Computed values

| Compound | Symmetry | Functional | Result |
|---|---|---|---|
| Cd$_{7}$Se$_{6}$Te | R3m | PBEsol | volume per atom 28.9 Å^3/atom |
| In$_{2}$Se (diindium selenide) | P-3m1 | WC+SOC | electronic density of states near the Fermi level (within about 0.2 eV) 0.309 states/eV per atom; mean Fermi velocity ⟨v$_{F}$⟩ 8.322 10⁵ m/s |